Relaxed structures from a DFT study of the etch step (*Ge)(*Si)Ge(OH)2 + H2O(g) + H2O(g) → (*Si)Ge(OH)3 + *GeH + H2O(g) (H2O breaking the Ge-Ge back bond, with a second H2O as the proton's relay; once the site has reacted with 1 H2O) on Si0.5Ge0.5(100)-(2×1), with one H on each dimer atom

They can include metastable forms, forms that only their symmetry keeps from distorting, and reference structures, such as a clean host or a free molecule. Many lattices were held, and may come from another functional. Learned potentials proposed many of the starting structures, and made any amorphous part.

A slab (28 Ge, 30 H, 4 O and 28 Si atoms), relaxed in r2SCAN+rVV10 with the first 32 atoms held:
90
Lattice="11.0667 0 0 0 11.0667 0 0 0 27.5" pbc="T T F"
H 3.598 0.842 6.015
H 9.121 0.841 6.005
H 4.704 1.916 6.021
H 10.257 1.954 6.036
H 0.807 3.582 6.037
H 6.372 3.599 6.017
H 1.93 4.685 6.029
H 7.483 4.721 6.046
H 9.133 6.326 6.044
H 3.584 6.371 6
H 4.724 7.489 6.036
H 10.237 7.505 6.044
H 0.831 9.102 6.049
H 6.342 9.119 6.042
H 1.928 10.234 6.017
H 7.467 10.225 6.018
Ge 2.767 0 6.959
Ge 8.3 0 6.959
Si 0 2.767 6.959
Ge 5.533 2.767 6.959
Ge 2.767 5.533 6.959
Si 8.3 5.533 6.959
Si 0 8.3 6.959
Si 5.533 8.3 6.959
Si 1.383 1.383 8.343
Ge 6.917 1.383 8.343
Si 4.15 4.15 8.343
Ge 9.683 4.15 8.343
Si 1.383 6.917 8.343
Si 6.917 6.917 8.343
Ge 4.15 9.683 8.343
Ge 9.683 9.683 8.343
Si 2.728 2.797 9.67
Si 0.049 5.53 9.708
Ge 5.53 5.533 9.726
Ge 2.755 8.275 9.748
Si 8.279 8.289 9.684
Si 5.529 11.054 9.718
Ge 11.061 0.047 9.765
Ge 8.331 2.744 9.791
Ge 4.094 1.376 11.026
Ge 9.695 6.928 11.039
Si 1.372 4.129 11.1
Si 6.932 4.166 11.069
Si 1.394 9.699 11.062
Ge 6.903 9.652 11.118
Si 9.715 1.404 11.236
Ge 4.148 6.905 11.238
Ge 5.528 2.779 12.383
Si 8.28 5.55 12.364
Si 2.715 11.038 12.405
Ge 0.046 8.351 12.455
Si 0.053 2.796 12.552
Ge 2.722 5.441 12.626
Si 5.568 8.296 12.607
Ge 8.304 11.041 12.589
Si 1.435 1.338 13.84
Ge 9.638 4.239 13.845
Si 4.155 9.798 13.79
Ge 6.835 1.424 13.924
Si 6.975 6.824 13.851
Si 9.725 9.632 13.91
Ge 4.224 4.055 13.993
Ge 1.283 6.893 13.989
Si 10.914 0.173 15.135
Si 5.009 0.452 15.123
Ge 7.788 3.309 15.141
Si 6.081 5.058 15.136
Ge 8.771 7.789 15.126
Ge 3.257 2.162 15.198
Si 10.481 6.039 15.184
Ge 2.893 8.3 15.16
H 9.929 1.182 15.619
O 4.129 7.16 15.843
H 3.124 5.651 16.36
H 0.445 10.694 16.391
O 2.335 5.102 16.504
H 5.372 11.054 16.493
H 8.211 2.966 16.589
H 5.855 5.384 16.57
H 10.71 5.635 16.594
H 4.562 7.566 16.605
H 8.336 8.167 16.562
H 2.849 2.437 16.652
H 1.822 9.774 16.666
O 2.359 8.975 16.756
H 1.898 5.564 17.245
H 1.681 7.741 17.934
O 1.435 6.947 18.449
H 0.515 7.073 18.696

A slab (28 Ge, 30 H, 4 O and 28 Si atoms), relaxed in r2SCAN+rVV10 with the first 32 atoms held:
90
Lattice="11.0667 0 0 0 11.0667 0 0 0 27.5" pbc="T T F"
H 3.598 0.842 6.015
H 9.121 0.841 6.005
H 4.704 1.916 6.021
H 10.257 1.954 6.036
H 0.807 3.582 6.037
H 6.372 3.599 6.017
H 1.93 4.685 6.029
H 7.483 4.721 6.046
H 9.133 6.326 6.044
H 3.584 6.371 6
H 4.724 7.489 6.036
H 10.237 7.505 6.044
H 0.831 9.102 6.049
H 6.342 9.119 6.042
H 1.928 10.234 6.017
H 7.467 10.225 6.018
Ge 2.767 0 6.959
Ge 8.3 0 6.959
Si 0 2.767 6.959
Ge 5.533 2.767 6.959
Ge 2.767 5.533 6.959
Si 8.3 5.533 6.959
Si 0 8.3 6.959
Si 5.533 8.3 6.959
Si 1.383 1.383 8.343
Ge 6.917 1.383 8.343
Si 4.15 4.15 8.343
Ge 9.683 4.15 8.343
Si 1.383 6.917 8.343
Si 6.917 6.917 8.343
Ge 4.15 9.683 8.343
Ge 9.683 9.683 8.343
Si 2.734 2.778 9.695
Si 0.053 5.52 9.703
Ge 5.53 5.542 9.721
Ge 2.758 8.28 9.748
Si 8.263 8.297 9.668
Si 5.528 11.052 9.725
Ge 0.004 0.05 9.765
Ge 8.334 2.742 9.79
Ge 9.651 6.903 10.988
Ge 4.079 1.321 11.076
Si 1.386 4.139 11.116
Si 6.925 4.166 11.054
Si 1.388 9.691 11.069
Ge 6.919 9.669 11.123
Si 9.727 1.407 11.232
Ge 4.177 6.935 11.234
Ge 5.516 2.793 12.365
Si 8.271 5.541 12.359
Ge 11.019 8.352 12.366
Si 2.704 10.959 12.5
Si 0.066 2.785 12.556
Ge 2.74 5.5 12.612
Si 5.609 8.311 12.622
Ge 8.321 11.057 12.599
Ge 9.657 4.246 13.832
Si 1.418 1.315 13.867
Ge 6.868 1.483 13.897
Si 7.008 6.837 13.866
Ge 1.233 6.958 13.862
Si 9.734 9.635 13.909
Si 4.232 9.76 13.895
Ge 4.225 4.095 13.967
H 1.942 8.072 14.646
Si 5.057 0.543 15.098
Ge 7.822 3.331 15.148
Si 6.098 5.062 15.115
Si 10.522 6.055 15.127
Ge 8.802 7.79 15.143
Si 11.059 0.006 15.203
Ge 3.258 2.196 15.162
Ge 3.905 8.567 15.948
H 10.141 0.913 15.954
O 3.388 6.839 16.131
H 0.805 10.307 16.183
H 5.417 0.168 16.495
H 5.801 5.423 16.533
H 10.882 5.623 16.512
O 5.597 8.355 16.532
H 2.865 2.525 16.618
H 8.225 2.971 16.595
H 4.112 6.395 16.599
H 8.408 8.136 16.593
H 5.864 9.102 17.08
O 3.037 9.542 17.135
H 1.907 6.973 17.369
H 2.366 8.993 17.593
H 0.492 7.307 17.892
O 1.425 7.49 18.039

A slab (28 Ge, 30 H, 4 O and 28 Si atoms), relaxed in r2SCAN+rVV10 with the first 32 atoms held:
90
Lattice="11.0667 0 0 0 11.0667 0 0 0 27.5" pbc="T T F"
H 3.598 0.842 6.015
H 9.121 0.841 6.005
H 4.704 1.916 6.021
H 10.257 1.954 6.036
H 0.807 3.582 6.037
H 6.372 3.599 6.017
H 1.93 4.685 6.029
H 7.483 4.721 6.046
H 9.133 6.326 6.044
H 3.584 6.371 6
H 4.724 7.489 6.036
H 10.237 7.505 6.044
H 0.831 9.102 6.049
H 6.342 9.119 6.042
H 1.928 10.234 6.017
H 7.467 10.225 6.018
Ge 2.767 0 6.959
Ge 8.3 0 6.959
Si 0 2.767 6.959
Ge 5.533 2.767 6.959
Ge 2.767 5.533 6.959
Si 8.3 5.533 6.959
Si 0 8.3 6.959
Si 5.533 8.3 6.959
Si 1.383 1.383 8.343
Ge 6.917 1.383 8.343
Si 4.15 4.15 8.343
Ge 9.683 4.15 8.343
Si 1.383 6.917 8.343
Si 6.917 6.917 8.343
Ge 4.15 9.683 8.343
Ge 9.683 9.683 8.343
Si 2.727 2.798 9.669
Si 0.048 5.531 9.708
Ge 5.53 5.533 9.724
Ge 2.756 8.276 9.749
Si 8.279 8.292 9.682
Si 5.529 11.054 9.72
Ge 11.061 0.046 9.767
Ge 8.332 2.741 9.793
Ge 4.086 1.372 11.027
Ge 9.69 6.928 11.038
Si 1.37 4.127 11.098
Si 6.93 4.165 11.066
Si 1.393 9.698 11.067
Ge 6.914 9.659 11.118
Si 9.714 1.398 11.24
Ge 4.16 6.913 11.235
Ge 5.528 2.772 12.378
Si 8.278 5.547 12.361
Si 2.717 11.032 12.417
Si 0.057 2.786 12.549
Ge 0.024 8.366 12.455
Ge 2.722 5.454 12.606
Si 5.589 8.301 12.604
Ge 8.312 11.031 12.606
Ge 9.638 4.233 13.831
Si 4.17 9.785 13.787
Si 1.412 1.313 13.852
Ge 6.832 1.424 13.928
Si 6.993 6.829 13.858
Ge 4.225 4.07 13.974
Ge 1.288 6.915 13.958
Si 9.735 9.636 13.952
Si 5.005 0.452 15.129
Ge 7.787 3.314 15.138
Si 6.079 5.063 15.129
Ge 2.851 8.352 15.144
Si 10.872 0.212 15.186
Ge 3.25 2.161 15.164
Si 10.502 6.023 15.166
Ge 8.791 7.776 15.154
H 9.831 1.261 15.409
O 3.991 7.135 15.923
H 5.357 0.012 16.51
H 10.806 5.561 16.546
H 4.627 7.594 16.488
O 2.257 9.334 16.493
H 0.296 10.865 16.519
H 2.838 2.499 16.621
H 8.203 2.974 16.589
H 5.834 5.395 16.559
H 8.349 8.129 16.592
H 3.138 5.99 16.94
H 1.698 8.787 17.097
H 2.361 4.663 17.188
O 2.532 5.532 17.565
H 1.351 6.762 17.936
O 0.828 7.592 18.037
H 0.82 7.776 18.98

A slab (28 Ge, 30 H, 4 O and 28 Si atoms), relaxed in r2SCAN+rVV10 with the first 32 atoms held:
90
Lattice="11.0667 0 0 0 11.0667 0 0 0 27.5" pbc="T T F"
H 3.598 0.842 6.015
H 9.121 0.841 6.005
H 4.704 1.916 6.021
H 10.257 1.954 6.036
H 0.807 3.582 6.037
H 6.372 3.599 6.017
H 1.93 4.685 6.029
H 7.483 4.721 6.046
H 9.133 6.326 6.044
H 3.584 6.371 6
H 4.724 7.489 6.036
H 10.237 7.505 6.044
H 0.831 9.102 6.049
H 6.342 9.119 6.042
H 1.928 10.234 6.017
H 7.467 10.225 6.018
Ge 2.767 0 6.959
Ge 8.3 0 6.959
Si 0 2.767 6.959
Ge 5.533 2.767 6.959
Ge 2.767 5.533 6.959
Si 8.3 5.533 6.959
Si 0 8.3 6.959
Si 5.533 8.3 6.959
Si 1.383 1.383 8.343
Ge 6.917 1.383 8.343
Si 4.15 4.15 8.343
Ge 9.683 4.15 8.343
Si 1.383 6.917 8.343
Si 6.917 6.917 8.343
Ge 4.15 9.683 8.343
Ge 9.683 9.683 8.343
Si 2.727 2.794 9.671
Si 0.046 5.533 9.706
Ge 5.531 5.533 9.722
Si 8.28 8.293 9.681
Si 5.527 11.055 9.719
Ge 11.063 0.046 9.771
Ge 8.336 2.737 9.793
Ge 2.753 8.278 9.751
Ge 4.08 1.363 11.033
Ge 9.694 6.935 11.038
Si 1.363 4.124 11.091
Si 6.934 4.164 11.061
Si 1.394 9.699 11.075
Ge 6.92 9.668 11.113
Si 9.717 1.398 11.248
Ge 4.161 6.914 11.229
Ge 5.53 2.77 12.367
Si 8.285 5.546 12.354
Si 2.718 11.02 12.439
Ge 0.023 8.371 12.466
Si 0.062 2.786 12.557
Ge 2.715 5.455 12.589
Si 5.597 8.304 12.589
Ge 8.316 11.029 12.616
Ge 9.643 4.243 13.838
Si 7.007 6.843 13.837
Si 4.195 9.771 13.798
Si 1.416 1.316 13.871
Ge 6.826 1.429 13.928
Ge 4.211 4.062 13.95
Ge 1.301 6.916 13.952
Si 9.74 9.64 13.978
Si 5.007 0.455 15.135
H 9.743 1.336 15.141
Ge 7.787 3.319 15.143
Si 6.073 5.069 15.079
Si 10.814 0.287 15.177
Ge 3.255 2.165 15.174
Si 10.512 6.034 15.168
Ge 8.791 7.775 15.168
Ge 2.79 8.422 15.158
H 4.4 6.96 16.142
O 1.875 9.615 16.097
H 5.364 0.022 16.515
H 5.738 5.487 16.479
H 10.835 5.572 16.547
O 3.689 7.527 16.47
H 0.016 0.096 16.62
H 2.858 2.524 16.625
H 8.172 3.005 16.607
H 8.311 8.111 16.595
H 1.215 9.185 16.695
O 0.126 8.255 17.632
H 2.71 6.814 17.728
H 0.741 7.577 18.015
H 1.831 5.607 18.14
O 2.018 6.523 18.367
H 10.805 8.72 18.379

A slab (28 Ge, 30 H, 4 O and 28 Si atoms), relaxed in r2SCAN+rVV10 with the first 32 atoms held:
90
Lattice="11.0667 0 0 0 11.0667 0 0 0 27.5" pbc="T T F"
H 3.598 0.842 6.015
H 9.121 0.841 6.005
H 4.704 1.916 6.021
H 10.257 1.954 6.036
H 0.807 3.582 6.037
H 6.372 3.599 6.017
H 1.93 4.685 6.029
H 7.483 4.721 6.046
H 9.133 6.326 6.044
H 3.584 6.371 6
H 4.724 7.489 6.036
H 10.237 7.505 6.044
H 0.831 9.102 6.049
H 6.342 9.119 6.042
H 1.928 10.234 6.017
H 7.467 10.225 6.018
Ge 2.767 0 6.959
Ge 8.3 0 6.959
Si 0 2.767 6.959
Ge 5.533 2.767 6.959
Ge 2.767 5.533 6.959
Si 8.3 5.533 6.959
Si 0 8.3 6.959
Si 5.533 8.3 6.959
Si 1.383 1.383 8.343
Ge 6.917 1.383 8.343
Si 4.15 4.15 8.343
Ge 9.683 4.15 8.343
Si 1.383 6.917 8.343
Si 6.917 6.917 8.343
Ge 4.15 9.683 8.343
Ge 9.683 9.683 8.343
Si 2.729 2.794 9.672
Si 0.049 5.529 9.707
Ge 5.531 5.534 9.727
Ge 2.757 8.275 9.748
Si 8.278 8.29 9.687
Si 5.532 11.052 9.72
Ge 11.061 0.048 9.765
Ge 8.328 2.745 9.79
Ge 4.093 1.369 11.03
Ge 9.691 6.923 11.038
Si 1.373 4.129 11.097
Si 6.932 4.167 11.072
Si 1.394 9.698 11.06
Ge 6.906 9.653 11.127
Si 9.711 1.403 11.233
Ge 4.159 6.914 11.236
Ge 5.528 2.775 12.384
Si 8.278 5.551 12.371
Ge 0.029 8.363 12.446
Si 2.719 11.025 12.412
Si 0.051 2.793 12.544
Ge 2.718 5.459 12.61
Si 5.572 8.302 12.621
Ge 8.308 11.041 12.597
Si 1.409 1.317 13.826
Ge 9.635 4.227 13.846
Si 4.143 9.78 13.815
Ge 6.839 1.427 13.93
Si 6.981 6.829 13.865
Si 9.737 9.649 13.923
Ge 4.23 4.083 13.98
Ge 1.308 6.942 13.965
Si 5.014 0.444 15.125
Ge 3.259 2.153 15.132
Ge 7.778 3.318 15.148
Si 10.493 6.06 15.13
Ge 8.776 7.806 15.132
Si 10.982 0.112 15.189
Si 6.071 5.077 15.151
Ge 2.944 8.261 15.218
H 10.017 1.113 15.735
O 4.226 7.098 15.718
H 0.629 10.545 16.324
H 5.342 0.02 16.517
H 2.849 2.43 16.611
H 8.21 2.958 16.591
H 5.863 5.359 16.597
H 10.766 5.668 16.552
H 8.369 8.153 16.581
H 4.136 6.92 16.675
O 2.348 8.965 16.746
H 2.262 3.895 17.41
H 1.073 4.867 17.381
H 2.565 8.349 17.469
O 1.857 4.628 17.897
H 2.813 5.978 18.247
O 3.34 6.81 18.332
H 3.751 6.79 19.2

A slab (28 Ge, 30 H, 4 O and 28 Si atoms), relaxed in r2SCAN+rVV10 with the first 32 atoms held:
90
Lattice="11.0667 0 0 0 11.0667 0 0 0 27.5" pbc="T T F"
H 3.598 0.842 6.015
H 9.121 0.841 6.005
H 4.704 1.916 6.021
H 10.257 1.954 6.036
H 0.807 3.582 6.037
H 6.372 3.599 6.017
H 1.93 4.685 6.029
H 7.483 4.721 6.046
H 9.133 6.326 6.044
H 3.584 6.371 6
H 4.724 7.489 6.036
H 10.237 7.505 6.044
H 0.831 9.102 6.049
H 6.342 9.119 6.042
H 1.928 10.234 6.017
H 7.467 10.225 6.018
Ge 2.767 0 6.959
Ge 8.3 0 6.959
Si 0 2.767 6.959
Ge 5.533 2.767 6.959
Ge 2.767 5.533 6.959
Si 8.3 5.533 6.959
Si 0 8.3 6.959
Si 5.533 8.3 6.959
Si 1.383 1.383 8.343
Ge 6.917 1.383 8.343
Si 4.15 4.15 8.343
Ge 9.683 4.15 8.343
Si 1.383 6.917 8.343
Si 6.917 6.917 8.343
Ge 4.15 9.683 8.343
Ge 9.683 9.683 8.343
Si 2.726 2.799 9.67
Si 0.048 5.531 9.708
Ge 5.53 5.533 9.727
Ge 2.755 8.275 9.748
Si 8.279 8.29 9.685
Si 5.529 11.054 9.717
Ge 11.061 0.048 9.765
Ge 8.331 2.744 9.79
Ge 4.093 1.377 11.024
Ge 9.695 6.928 11.041
Si 1.371 4.131 11.1
Si 6.934 4.167 11.068
Si 1.394 9.699 11.061
Ge 6.904 9.655 11.119
Si 9.716 1.406 11.235
Ge 4.149 6.906 11.237
Ge 5.531 2.777 12.379
Si 8.281 5.55 12.365
Si 2.716 11.038 12.404
Ge 0.047 8.352 12.454
Si 0.052 2.798 12.552
Ge 2.723 5.442 12.624
Si 5.57 8.296 12.607
Ge 8.307 11.041 12.589
Si 1.435 1.338 13.837
Ge 9.639 4.24 13.849
Si 4.157 9.799 13.787
Ge 6.836 1.423 13.92
Si 6.977 6.824 13.851
Si 9.726 9.631 13.911
Ge 4.226 4.054 13.987
Ge 1.284 6.894 13.988
Si 10.916 0.173 15.133
Si 5.01 0.454 15.12
Ge 7.787 3.307 15.14
Si 6.082 5.057 15.133
Ge 8.771 7.79 15.127
Ge 3.258 2.162 15.192
Si 10.484 6.042 15.187
Ge 2.894 8.304 15.156
H 9.93 1.183 15.615
O 4.135 7.173 15.845
H 3.138 5.656 16.313
O 2.343 5.111 16.445
H 0.447 10.702 16.393
H 5.372 11.056 16.491
H 2.846 2.435 16.646
H 8.204 2.956 16.587
H 5.85 5.382 16.566
H 10.724 5.648 16.598
H 4.564 7.579 16.609
H 8.328 8.169 16.56
H 1.782 9.754 16.657
O 2.361 8.984 16.75
H 1.929 5.547 17.214
H 1.8 7.73 17.946
O 1.619 6.922 18.466
H 0.792 7.088 18.927

A slab (28 Ge, 28 H, 3 O and 28 Si atoms), relaxed in r2SCAN+rVV10 with the first 32 atoms held:
87
Lattice="11.0667 0 0 0 11.0667 0 0 0 27.5" pbc="T T F"
H 3.598 0.842 6.015
H 9.121 0.841 6.005
H 4.704 1.916 6.021
H 10.257 1.954 6.036
H 0.807 3.582 6.037
H 6.372 3.599 6.017
H 1.93 4.685 6.029
H 7.483 4.721 6.046
H 9.133 6.326 6.044
H 3.584 6.371 6
H 4.724 7.489 6.036
H 10.237 7.505 6.044
H 0.831 9.102 6.049
H 6.342 9.119 6.042
H 1.928 10.234 6.017
H 7.467 10.225 6.018
Ge 2.767 0 6.959
Ge 8.3 0 6.959
Si 0 2.767 6.959
Ge 5.533 2.767 6.959
Ge 2.767 5.533 6.959
Si 8.3 5.533 6.959
Si 0 8.3 6.959
Si 5.533 8.3 6.959
Si 1.383 1.383 8.343
Ge 6.917 1.383 8.343
Si 4.15 4.15 8.343
Ge 9.683 4.15 8.343
Si 1.383 6.917 8.343
Si 6.917 6.917 8.343
Ge 4.15 9.683 8.343
Ge 9.683 9.683 8.343
Si 2.733 2.78 9.695
Si 0.053 5.52 9.703
Ge 5.533 5.54 9.723
Ge 2.759 8.279 9.748
Si 8.262 8.296 9.667
Si 5.527 11.051 9.723
Ge 0.005 0.05 9.765
Ge 8.333 2.744 9.789
Ge 9.649 6.901 10.986
Ge 4.079 1.321 11.073
Si 1.389 4.143 11.118
Si 6.927 4.165 11.06
Si 1.387 9.688 11.068
Ge 6.915 9.666 11.121
Si 9.728 1.41 11.231
Ge 4.175 6.932 11.236
Ge 5.516 2.788 12.364
Si 8.275 5.54 12.366
Ge 11.021 8.344 12.362
Si 2.706 10.956 12.497
Si 0.064 2.793 12.556
Ge 2.739 5.502 12.621
Si 5.607 8.307 12.623
Ge 8.318 11.057 12.59
Ge 9.666 4.255 13.846
Si 1.428 1.324 13.858
Ge 6.874 1.484 13.894
Si 7.007 6.834 13.869
Ge 1.227 6.959 13.871
Si 9.721 9.624 13.894
Si 4.232 9.762 13.898
Ge 4.234 4.099 13.966
H 1.923 8.101 14.633
Si 5.065 0.539 15.097
Ge 7.825 3.333 15.145
Si 6.1 5.062 15.125
Si 11.026 0.032 15.164
Ge 3.268 2.199 15.158
Si 10.525 6.065 15.155
Ge 8.794 7.793 15.151
H 10.115 0.939 15.922
O 3.492 6.75 15.867
Ge 3.889 8.499 15.912
H 0.726 10.342 16.197
H 5.422 0.165 16.497
H 10.897 5.658 16.539
H 2.868 2.52 16.616
H 8.223 2.957 16.59
H 5.827 5.404 16.55
H 3.993 6.334 16.583
H 8.386 8.17 16.587
O 5.527 8.355 16.625
H 2.129 9.617 16.951
H 5.766 9.153 17.108
O 2.998 9.299 17.227

A slab (28 Ge, 28 H, 3 O and 28 Si atoms), relaxed in r2SCAN+rVV10 with the first 32 atoms held:
87
Lattice="11.0667 0 0 0 11.0667 0 0 0 27.5" pbc="T T F"
H 3.598 0.842 6.015
H 9.121 0.841 6.005
H 4.704 1.916 6.021
H 10.257 1.954 6.036
H 0.807 3.582 6.037
H 6.372 3.599 6.017
H 1.93 4.685 6.029
H 7.483 4.721 6.046
H 9.133 6.326 6.044
H 3.584 6.371 6
H 4.724 7.489 6.036
H 10.237 7.505 6.044
H 0.831 9.102 6.049
H 6.342 9.119 6.042
H 1.928 10.234 6.017
H 7.467 10.225 6.018
Ge 2.767 0 6.959
Ge 8.3 0 6.959
Si 0 2.767 6.959
Ge 5.533 2.767 6.959
Ge 2.767 5.533 6.959
Si 8.3 5.533 6.959
Si 0 8.3 6.959
Si 5.533 8.3 6.959
Si 1.383 1.383 8.343
Ge 6.917 1.383 8.343
Si 4.15 4.15 8.343
Ge 9.683 4.15 8.343
Si 1.383 6.917 8.343
Si 6.917 6.917 8.343
Ge 4.15 9.683 8.343
Ge 9.683 9.683 8.343
Si 2.735 2.776 9.694
Si 0.054 5.52 9.703
Ge 5.534 5.541 9.722
Ge 2.759 8.278 9.748
Si 8.26 8.298 9.668
Si 5.529 11.052 9.727
Ge 0.004 0.052 9.764
Ge 8.332 2.743 9.789
Ge 9.648 6.902 10.985
Ge 4.081 1.321 11.08
Si 1.388 4.136 11.113
Si 6.927 4.166 11.06
Si 1.39 9.692 11.064
Ge 6.916 9.667 11.128
Si 9.724 1.407 11.231
Ge 4.18 6.936 11.233
Ge 5.515 2.795 12.372
Si 8.274 5.542 12.366
Ge 11.01 8.362 12.354
Si 2.704 10.955 12.501
Si 0.062 2.787 12.552
Ge 2.744 5.496 12.606
Si 5.608 8.308 12.63
Ge 8.32 11.058 12.601
Ge 9.665 4.248 13.839
Ge 1.226 6.959 13.83
Si 1.419 1.321 13.856
Ge 6.876 1.49 13.901
Si 7.011 6.836 13.874
Si 9.733 9.634 13.911
Si 4.231 9.765 13.907
Ge 4.236 4.111 13.977
H 1.954 8.06 14.617
Si 5.063 0.548 15.102
Ge 3.259 2.204 15.148
Si 6.1 5.072 15.142
Si 10.534 6.063 15.129
Ge 8.807 7.789 15.148
Si 0.007 0.001 15.194
Ge 7.825 3.34 15.15
Ge 3.94 8.513 15.944
H 10.176 0.896 15.981
O 3.54 6.78 16.131
H 0.834 10.288 16.156
O 5.67 8.479 16.411
H 5.388 0.173 16.507
H 10.93 5.66 16.512
H 2.645 6.686 16.478
H 2.855 2.514 16.609
H 8.23 2.963 16.593
H 5.833 5.421 16.563
H 8.422 8.142 16.596
H 5.813 7.778 17.059
O 2.946 9.198 17.256
H 2.97 10.161 17.281

A slab (28 Ge, 28 H, 3 O and 28 Si atoms), relaxed in r2SCAN+rVV10 with the first 32 atoms held:
87
Lattice="11.0667 0 0 0 11.0667 0 0 0 27.5" pbc="T T F"
H 3.598 0.842 6.015
H 9.121 0.841 6.006
H 4.704 1.916 6.021
H 10.257 1.954 6.036
H 0.807 3.582 6.037
H 6.372 3.599 6.017
H 1.93 4.685 6.029
H 7.483 4.721 6.046
H 9.133 6.326 6.044
H 3.584 6.371 6
H 4.724 7.488 6.036
H 10.237 7.505 6.044
H 0.831 9.102 6.049
H 6.342 9.119 6.042
H 1.928 10.234 6.017
H 7.467 10.225 6.018
Ge 2.767 0 6.959
Ge 8.3 0 6.959
Si 0 2.767 6.959
Ge 5.533 2.767 6.959
Ge 2.767 5.533 6.959
Si 8.3 5.533 6.959
Si 0 8.3 6.959
Si 5.533 8.3 6.959
Si 1.383 1.383 8.343
Ge 6.917 1.383 8.343
Si 4.15 4.15 8.343
Ge 9.683 4.15 8.343
Si 1.383 6.917 8.343
Si 6.917 6.917 8.343
Ge 4.15 9.683 8.343
Ge 9.683 9.683 8.343
Si 2.733 2.779 9.695
Si 0.053 5.521 9.704
Ge 5.533 5.54 9.721
Ge 2.758 8.279 9.749
Si 8.262 8.296 9.669
Si 5.527 11.052 9.724
Ge 0.005 0.05 9.766
Ge 8.334 2.743 9.79
Ge 9.651 6.903 10.99
Ge 4.077 1.319 11.075
Si 1.386 4.14 11.117
Si 6.928 4.165 11.059
Si 1.387 9.688 11.07
Ge 6.915 9.668 11.121
Si 9.728 1.409 11.233
Ge 4.173 6.931 11.235
Ge 5.516 2.789 12.364
Si 8.276 5.539 12.365
Ge 11.021 8.347 12.368
Si 2.701 10.959 12.502
Si 0.066 2.789 12.56
Ge 2.736 5.498 12.618
Si 5.607 8.307 12.621
Ge 8.322 11.053 12.592
Ge 9.668 4.257 13.847
Si 1.416 1.315 13.871
Ge 6.878 1.485 13.892
Si 7.01 6.837 13.866
Ge 1.231 6.957 13.869
Si 9.733 9.634 13.905
Si 4.235 9.764 13.897
Ge 4.229 4.095 13.967
H 1.942 8.085 14.631
Si 5.068 0.544 15.094
Ge 7.828 3.333 15.146
Si 6.102 5.06 15.114
Ge 8.8 7.795 15.146
Si 11.024 0.035 15.2
Ge 3.262 2.195 15.163
Si 10.529 6.066 15.155
H 10.075 0.971 15.875
Ge 3.873 8.506 15.905
O 3.409 6.781 16.035
H 0.725 10.375 16.243
H 5.434 0.156 16.491
H 5.813 5.415 16.536
H 10.897 5.657 16.54
H 4.11 6.339 16.536
H 2.877 2.516 16.624
H 8.214 2.963 16.596
H 8.383 8.164 16.584
O 5.508 8.322 16.641
H 5.895 9.176 16.868
O 2.86 9.446 17.031
H 2.669 8.933 17.825

A slab (28 Ge, 28 H, 3 O and 28 Si atoms), relaxed in r2SCAN+rVV10 with the first 32 atoms held:
87
Lattice="11.0667 0 0 0 11.0667 0 0 0 27.5" pbc="T T F"
H 3.598 0.842 6.015
H 9.121 0.841 6.005
H 4.704 1.916 6.021
H 10.257 1.954 6.036
H 0.807 3.582 6.037
H 6.372 3.599 6.017
H 1.93 4.685 6.029
H 7.483 4.721 6.046
H 9.133 6.326 6.044
H 3.584 6.371 6
H 4.724 7.489 6.036
H 10.237 7.505 6.044
H 0.831 9.102 6.049
H 6.342 9.119 6.042
H 1.928 10.234 6.017
H 7.467 10.225 6.018
Ge 2.767 0 6.959
Ge 8.3 0 6.959
Si 0 2.767 6.959
Ge 5.533 2.767 6.959
Ge 2.767 5.533 6.959
Si 8.3 5.533 6.959
Si 0 8.3 6.959
Si 5.533 8.3 6.959
Si 1.383 1.383 8.343
Ge 6.917 1.383 8.343
Si 4.15 4.15 8.343
Ge 9.683 4.15 8.343
Si 1.383 6.917 8.343
Si 6.917 6.917 8.343
Ge 4.15 9.683 8.343
Ge 9.683 9.683 8.343
Si 2.733 2.779 9.694
Si 0.053 5.52 9.703
Ge 5.534 5.539 9.721
Ge 2.759 8.278 9.748
Si 8.263 8.296 9.668
Si 5.527 11.052 9.724
Ge 0.005 0.05 9.765
Ge 8.334 2.742 9.789
Ge 9.653 6.904 10.989
Ge 4.078 1.32 11.075
Si 1.387 4.14 11.115
Si 6.929 4.164 11.058
Si 1.388 9.688 11.068
Ge 6.915 9.666 11.12
Si 9.727 1.408 11.231
Ge 4.176 6.932 11.234
Ge 5.516 2.789 12.364
Si 8.277 5.54 12.363
Ge 11.023 8.348 12.366
Si 2.702 10.958 12.5
Si 0.066 2.788 12.556
Ge 2.739 5.498 12.614
Si 5.607 8.306 12.622
Ge 8.321 11.051 12.591
Ge 9.668 4.253 13.842
Si 1.416 1.315 13.866
Ge 6.873 1.478 13.891
Si 7.01 6.835 13.867
Ge 1.231 6.954 13.865
Si 9.733 9.633 13.904
Si 4.23 9.76 13.898
Ge 4.229 4.094 13.966
H 1.939 8.081 14.632
Si 5.06 0.542 15.094
Ge 7.829 3.326 15.141
Si 6.105 5.055 15.113
Ge 8.803 7.793 15.143
Si 11.029 0.032 15.196
Ge 3.257 2.197 15.16
Si 10.529 6.061 15.151
H 10.087 0.965 15.884
Ge 3.872 8.499 15.907
O 3.402 6.777 16.041
H 0.74 10.367 16.228
H 5.426 0.153 16.49
H 5.815 5.408 16.536
H 10.901 5.654 16.535
H 4.105 6.332 16.537
H 2.87 2.522 16.619
H 8.22 2.957 16.59
H 8.397 8.163 16.584
O 5.517 8.308 16.617
H 5.91 9.158 16.846
O 2.873 9.425 17.057
H 2.599 8.861 17.79
